Computed values

ordered In0.4Ga0.4Al0.2N (space group C2) by r²SCAN => mean atomic volume 12.7 Å3/atom